According to LAK on r2SCAN geometries, a Zn atom (neighbours O at 1.98, 2.03, 2.07, 2.13 and 2.25 Å; nearest metal Ga at 3.02 Å; 2.31 Å from the defect) at interstitial H (charge 0; as H on metal; nearest metals Zn at 1.8 Å, Zn at 2.3 Å, In at 3.2 Å, Ga at 3.2 Å and In at 3.3 Å) in InGaZnO4 in the amorphous state (remark: a learned potential made the glass; the structure isn't a minimum in HSE06; this form is never the stable one in HSE06) has an integrated s spin density within the atom's PAW sphere of -0.003 electrons, a p contribution to the atom's net spin in its projector augmented-wave (PAW) sphere of 0.000 electrons and a net spin of d character in the atom's projector augmented-wave sphere of 0.012 electrons.

At the DFT-r2SCAN level, a Zn atom (neighbours O at 1.88, 1.92 and 2.03 Å; nearest metal Ga at 2.85 Å; 2.11 Å from the defect) at an O vacancy (charge +1; the missing O was bonded to 2 In and 2 Zn; nearest metals In at 2.0 Å, Zn at 2.1 Å, Zn at 2.3 Å, In at 2.8 Å and Zn at 3.2 Å) in amorphous In-Ga-Zn-O (In:Ga:Zn = 1:3:2) (remark: a learned potential made the glass; this form is never the stable one in HSE06) shows an integrated s spin density within the atom's PAW sphere of 0.012 electrons, a p contribution to the atom's net spin in its projector augmented-wave (PAW) sphere of 0.016 electrons and a net spin of d character in the atom's projector augmented-wave sphere of 0.010 electrons.